Calculated properties

Crystal  Space group  Case  Functional  Remark  ¹⁰¹Ru NQCC (eQV_zz/h) [MHz]
rutile titanium(IV) oxide  P4₂/mnm  Ru_Ti, charge +3, spin 1/2, about Cs symmetry, nucleus: Ru with 6 O at 1.74 to 2.13 Å, part of the defect and with the most spin  PBEsol on HSE06 geometries  not checked against measurements  263
alpha-aluminum(III) oxide  -  Ru_Al, charge +2, spin 3/2, about C3 symmetry, nucleus: Ru with 6 O at 1.89 to 1.96 Å, part of the defect and with the most spin  PBEsol on HSE06 geometries  not checked against measurements  5.69